With PBE, we obtain for ordered BeSe0.25S0.75 (P-43m, #215) an average volume per atom of 15.2 Å^3/atom.